## Ba2OBr2 [Ibam], at 300 K
r²SCAN+rVV10 results
cubic-to-harmonic force ratio in percent at classical thermal displacements: 21
100 × τ_4ph⁻¹/τ_total⁻¹ for heat-carrying modes: 12
percentage of κ_lat carried by phonon coherences: 12

## Ca2TiO4 [I4/mmm]
r²SCAN results
shortest Ti–O distance: 1.91 Å
shortest Ca–O distance: 2.24 Å

## Ni3Ga4 [Ia-3d]
r²SCAN results
calculated bandgap energy: 0.00 eV

## BiScSe3 [R3m], holes
HSE06 with spin–orbit coupling results
highest power factor normalised by the relaxation time at 300 K with a Seebeck coefficient of magnitude no less than 100 microvolts per K: 2.8 ×10¹⁰ W/(m K² s)
highest power factor normalised by the relaxation time at 600 K with a Seebeck coefficient of magnitude no less than 100 microvolts per K: 11 ×10¹⁰ W/(m K² s)

## arsenic trisulfide [Pnma]
r²SCAN+rVV10 results
shortest As–S distance: 2.25 Å

## trinickel phosphide [I-4]
r²SCAN results
frequency of the highest phonon mode: 428 1/cm
DOS-weighted average phonon frequency ωav: 228 1/cm
Debye temperature from the mean phonon frequency: 437 K
max. phononic bandgap width: 47 1/cm
zero-point vibrational energy (ZPVE): 42.3 meV per atom
cV(298 K): 0.430 J/(g K)

## barium zirconium silicate [P-6c2], electrons
HSE06 with spin–orbit coupling results
Seebeck coefficient at 900 K and a carrier concentration of 1e+18 cm⁻³: -757 μV K⁻¹
Seebeck coefficient at 900 K and a carrier concentration of 1e+19 cm⁻³: -559 μV K⁻¹
Seebeck coefficient at 900 K and a carrier concentration of 1e+20 cm⁻³: -361 μV K⁻¹
Seebeck coefficient at 900 K and a carrier concentration of 1e+21 cm⁻³: -164 μV K⁻¹

## K2Te2 [P-62m]
r²SCAN+rVV10 results
single-axis rms displacement u_rms (K, 0 K): 0.068 Å
single-axis rms displacement u_rms (Te, 0 K): 0.051 Å

## Sr2CuO2F2 [I4/mmm]
PBEsol+U results
high-frequency dielectric constant ε∞: 5.91
ionic permittivity: 6.29
RI: 2.43
birefringence: 1.000
sub-bandgap reflectance: 0.174
electronic contribution to the polarizability: 14.7 Å³ per formula unit

## Sr3UZr2N6 [C2/m]
r²SCAN results
r.m.s. amplitude of vibration of strontium parallel to the a axis at 298 K: 0.070 Å
rms displacement of Sr along the b axis at 298 K: 0.070 Å
298 K rms displacement ⟨u_c²⟩^(1/2) of strontium atoms: 0.068 Å
r.m.s. amplitude of vibration of uranium parallel to the a axis at 298 K: 0.050 Å
rms displacement of U along the b axis at 298 K: 0.049 Å
298 K rms displacement ⟨u_c²⟩^(1/2) of uranium atoms: 0.053 Å

## NbMo7 [P4/mmm]
r²SCAN results
electron-phonon coupling strength: 0.27
share of the total EPC constant due to the three lowest-frequency phonon branches: 11 %
Tc: 0.00 K
Tc^aniso: 0.00 K
Sommerfeld constant γ including the electron-phonon factor (1 + λ): 10 mJ/(K² mol of formula units)
total DOS at the Fermi level (both spins): 0.43 per eV per atom

## ZnBe2S3 [Fdd2]
r²SCAN results
NLO coefficient d_powder: 3.99 pm/V
maximum second-order NLO coefficient d for co-polarized fundamental and SH waves: 5.47 pm/V
Miller's delta: 0.056 pm/V